compound	symmetry	system	functional	calculated band gap [eV]	measured
CdMoTeO<sub>6</sub> (cadmium telluromolybdate)	P-42<sub>1</sub>m	after r2SCAN+rVV10 structural relaxation	HSE06 hybrid DFT	4.32	band gap 3.59 eV (tetragonal)
Yb<sub>2</sub>CdS<sub>4</sub> thiospinel	-	-	r²SCAN0	3.10	optical gap 2.5 eV (spinel, approximate, optical absorption)